* Ni12AlAgCu2 (space group #2), (010)-plane biaxial strain: +1.5%: DFT-r2SCAN volume per atom 11.3 Å³/atom
* CaLaAuCu (space group #216): DFT-HSE06 average DOS within approximately ±0.2 eV of the Fermi level 0.523 states/eV per atom, average electron speed at the Fermi level 6.010 10⁵ m/s
* CdSnP2 (space group #115): SevenNet-l3i5 (machine-learned potential) volume per atom 26.3 Å³/atom
* Li2SnF6 (space group #146), using the Li2PbF6 cell parameters: DFT-r2SCAN conduction-band effective mass 0.86 mₑ
* ordered Hf2.5Zr0.5C (space group #5): SevenNet-0 (machine-learned potential) volume per atom 18.9 Å³/atom
* Mg5TeSe4 (space group Immm), +2% biaxial strain in the (100) plane: GW (G₀W₀@r2SCAN) calculated smallest direct gap 1.885 eV
* ordered W0.25Mo0.75S0.5Te1.5 (space group #44), biaxially strained by +1.5% in the (010) plane, cell otherwise fixed: r2SCAN+rVV10 calculated smallest direct gap 0.494 eV
* tetragonal perovskite PbTiO3, sheared by +0.75% between the [110] and [001] axes: DFT-r2SCAN hole effective mass (harmonic mean over directions) 0.540 mₑ, energy relative to the unstrained structure 0.120 meV atom⁻¹, σ_shear 0.386 GPa
* tetragonal TiIr, -1.6% uniaxial deformation along [001]: DFT-r2SCAN average DOS within approximately ±0.2 eV of the Fermi level 0.891 states/eV per atom, average electron speed at the Fermi level 4.393 10⁵ m/s, σ (uniaxial, tension positive) -3.530 GPa
* MgIrLi2 (space group #123): optB86b-vdW lowest q = 0 optical phonon frequency ν_opt (minus sign if imaginary) 163.6 cm-1
* Nb4VRu5 (space group #123): GAM average DOS within approximately ±0.2 eV of the Fermi level 1.226 states/eV per atom
* Cu5Co7 (space group #156): TM net magnetization 0.94 μB per atom